First-principles data

Within hybrid DFT (HSE06), H_i near the a-ZrO2/a-Al2O3 interface (within amorphous Al2O3, 0.3 Å off interface 2, attached to 1 O in charge state q = +1, to 2 Zr in charge state q = -1) (remark: one site in one model; the H stays a proton, with its electrons on the stack's own atoms; this method missed its lab check) is found to have an isotropic Zr-91 hyperfine coupling constant of the atom with the largest spin density, charge state 0 of -31.8 MHz.